Simulation summary

crystal; symmetry; case; method; result
triclinic Zn2Sn2PBi2Sb; P1, No. 1; -; PBEsol+D3; density of states within about 0.4 eV of the Fermi energy 0.093 states/eV per atom
hexagonal Al2SbAs; P-6m2, No. 187; 1/1 superlattice; PET-OMAD-S (machine-learned potential); compression modulus 73 GPa
tetragonal ZnRuY2C; P4/mmm, No. 123; -; HSE06; density of states within about 0.4 eV of the Fermi energy 0.254 states/eV per atom
HgCu2SbSe2S2; Fmm2; 1 + 1 superlattice; PBEsol; calculated E_gap 0.00 eV
tetragonal GaAlNb2; I-4m2, No. 119; 1/1 superlattice; revTPSS; density of states within about 0.4 eV of the Fermi energy 0.353 states/eV per atom
InHSe; P-1; -; r2SCAN+D3(BJ); m_e* 0.26 m₀
tetragonal MgSr2Ba; P4mm, No. 99; -; HSE06; average volume per atom 49.8 A^3/atom
Ge2AsP; Amm2; 1 + 1 superlattice; r2SCAN; "crystal density 5.450 g cm⁻³; average nearest-neighbor distance ⟨d_NN⟩ 2.437 Å; unit cell dimension a 5.087 Å; b-axis lattice constant 5.149 Å; c 5.843 Å; avg. distance from P to its 5 NNs 2.560 Å"